Calculated properties

Within DFT-HSE06, La3ZnGaSe7 in P63 is found to have a calculated direct band gap of 2.72 eV, a calculated energy gap including spin-orbit interaction of 2.34 eV and a calculated direct band gap with SOC of 2.57 eV.

Within DFT-r2SCAN, CuAg₈Zn₂ in No. 12 is found to have a mean Bader atomic volume of copper of 13.5 Å3, a mean Bader atomic volume of silver of 17.2 Å3 and a mean Bader atomic volume of zinc of 13.6 Å3.

Y₂FeC in No. 71 was studied in r2SCAN+rVV10, where its elastic stiffness C11 equals 146 GPa, its elastic stiffness C12 equals 16.1 GPa, its elastic stiffness C13 equals 40.1 GPa, its elastic stiffness C22 equals 259 GPa, its elastic stiffness C23 equals 25.3 GPa and its elastic stiffness C33 equals 92.2 GPa.

Ba3Fe2O8 in C2/m was studied in r2SCAN+U shifted to the HSE06 gap, where its calculated offset of the absorption onset above the band gap equals 0.30 eV, its photon energy at which the direct absorption coefficient reaches 10 μm⁻¹ equals 1.95 eV, its α_direct at λ = 589 nm equals 19 per μm and its theoretical maximum power conversion efficiency of a 0.5 μm thick solar cell from direct absorption equals 18.7 %.

MgAg14Sn in P4/mmm was studied in DFT-r2SCAN, where its product of resistivity and electron mean free path along the least favourable axis equals 13.0 ×10⁻¹⁶ Ω m².

La₃AlCrS₇ in No. 173 was studied in DFT-r2SCAN, where its average partial charge on lanthanum by Bader partitioning equals 1.95 e, its average partial charge on aluminum by Bader partitioning equals 2.35 e, its average partial charge on chromium by Bader partitioning equals 1.19 e and its average partial charge on sulfur by Bader partitioning equals -1.34 e.

K₃(B₁₂H₁₂)Br in No. 166 was studied in DFT-HSE06, where its calculated direct band gap equals 6.25 eV and its calculated energy gap including spin-orbit interaction equals 6.09 eV.

Within DFT-r2SCAN, Hf₃Pd₂Si₃ in No. 63 is found to have an atomic volume of 16 Å³ per atom.

MoO₂(TeO₃) in No. 14 was studied in r2SCAN+rVV10, where its ratio of bulk to shear moduli (K/G) equals 2.67, its longitudinal sound velocity equals 3.31 km/s, its transverse wave speed cT equals 1.65 km/s, its average sound velocity equals 1.86 km/s, its TD equals 232 K and its κL,min equals 0.65 W/mK.

Within r2SCAN+U+rVV10, CsTiBr3 in C2/m is found to have a bulk modulus of 18 GPa.

Within DFT-r2SCAN, BiSnF7 in P21/c is found to have an atomic volume of 16 Å³ per atom.

Ti₂MnFe in No. 123 was studied in DFT-r2SCAN, where its interband imaginary permittivity ε″ at 0.5 eV equals 49, its interband imaginary permittivity ε″ at 0.75 eV equals 35, its interband imaginary permittivity ε″ at 1 eV equals 25, its interband imaginary permittivity ε″ at 1.25 eV equals 25, its interband imaginary permittivity ε″ at 1.5 eV equals 23 and its interband imaginary permittivity ε″ at 2 eV equals 23.

Y₂TiIr₄Ge₃ in No. 115 was studied in DFT-r2SCAN, where its density of states at the Fermi energy including spin-orbit interaction equals 0.50 per eV per atom.

C22H24N4NiO8 in P-1 was studied in r2SCAN+rVV10, where its electron effective mass m* along a direction tilted 7° from the reciprocal axis a* equals 7.5 m_0 and its me* at 9° from b equals 10 m_0.

Within r2SCAN+rVV10, K2Li4BiSb in Pmm2 is found to have a calculated direct band gap with SOC of 0.86 eV.

Within r2SCAN+rVV10 shifted to the HSE06 gap, Ba₁₁Ta₆S₂₆ in No. 1 is found to have a refractive index at 35° from [001] at a wavelength of 589 nm of 3.09, a refractive index n at 40° from [010] (λ = 589 nm) of 3.13 and a RI at 589 nm (vibration direction 36° from a) of 3.15.